zincblende CdS, (110) surface plane, 12.5 Å slab / PET-OMat-S (machine-learned potential) / surface energy 0.35 J/m²
Co₄Ir in C2/m, (100) surface plane, 10.9 Å slab / SevenNet-l3i5 (machine-learned potential) / surface energy 2.49 J/m²
zincblende ZnSe in F4̄3m, (110) surface plane, 6.1 Å slab / PET-OMat-S (machine-learned potential) / surface energy 0.33 J/m² [lab value: surface energy = 0.6 J/m² ((110) face, fracture energy, fracture experiments)]
ordered Ga₀.₂₅Al₀.₇₅ in P2₁/m, (100) surface plane, 19.9 Å slab / DFT-r2SCAN (remark: doubtful: it includes the strain energy of another functional's geometry) / surface energy 0.74 J/m²
zinc-blende HgSe in F-43m, (110) surface, 17.4 Å film / DFT-PBEsol / surface energy 0.20 J/m²
ordered TaW₀.₅Mo₀.₅Si₄ in Cmm2, (010) surface plane, 8.0 Å slab / PET-OMat-S (machine-learned potential) / surface energy 2.06 J/m²
anhydrite (CaSO₄), (001) surface plane, 10.5 Å slab / SevenNet-l3i5 (machine-learned potential) / surface energy 0.33 J/m²
Zr₄CN₃ in R3̄m, (112̄0) surface plane, 6.5 Å slab / DFT-PBE / surface energy 2.76 J/m²
CdHgTe2 in P3m1, (11-20) surface, 6.9 Å film / DFT-PBE (remark: doubtful: it includes the strain energy of another functional's geometry) / surface energy 0.13 J/m²
antifluorite SnMg₂, (111) surface plane, 11.7 Å slab / PBEsol+D3(BJ) (remark: doubtful: it includes the strain energy of another functional's geometry) / surface energy 0.75 J/m²
Mo3WSi8 in Immm, (010) surface, 3.9 Å film / DFT-r2SCAN (remark: doubtful: it includes the strain energy of another functional's geometry) / surface energy 2.45 J/m²
GaZn₂Ni₃ in P4/mmm, (110) surface plane, 5.9 Å slab / DFT-r2SCAN (remark: doubtful: it includes the strain energy of another functional's geometry) / surface energy 1.65 J/m²
Ir2Co in Immm, (100) surface, 5.3 Å film / DFT-PBEsol / surface energy 3.20 J/m²
alpha-quartz SiO2 in P3121, (0001) surface, 10.9 Å film / DFT-PBEsol / surface energy 2.35 J/m² [lab value: SiO2 (quartz, P3121): mean surface energy = 0.78 J/m² (powder)]
Al₂ScGa₃N₆ in P31m, (101̄0) surface plane, 9.8 Å slab / DFT-PBEsol (remark: doubtful: it includes the strain energy of another functional's geometry) / surface energy 2.09 J/m²
FeB-type MnB in Pnma, (001) surface, 6.2 Å film / DFT-PBE / surface energy 3.25 J/m²
VSiC₂ in P3m1, (112̄0) surface plane, 7.8 Å slab / DFT-PBEsol / surface energy 2.43 J/m²
SnTiO4 in I41md, (110) surface, 7.1 Å film / rigid-ion Morse (force field) / surface energy 1.97 J/m²
W₃TaSi₈ in Cmmm, (010) surface plane, 3.9 Å slab / PET-MAD-S 1.6 (machine-learned potential) / surface energy 2.02 J/m²
NiTiSi₂ in Pmn2₁, (100) surface plane, 7.6 Å slab / DFT-r2SCAN (remark: doubtful: it includes the strain energy of another functional's geometry) / surface energy 1.49 J/m²
Zr₄CAs₄ in I4/mmm, (100) surface plane, 7.0 Å slab / DFT-PBE (remark: doubtful: it includes the strain energy of another functional's geometry) / surface energy 0.62 J/m²
NiCo₄Rh₂ in Imm2, (100) surface plane, 5.2 Å slab / DFT-PBE / surface energy 2.25 J/m²
Pb3SSeTe in P3m1, (11-20) surface, 6.6 Å film / PET-OMAD-S (machine-learned potential) / surface energy 0.52 J/m²
α-CV₂, (010) surface plane, 8.6 Å slab / DFT-PBE / surface energy 3.34 J/m²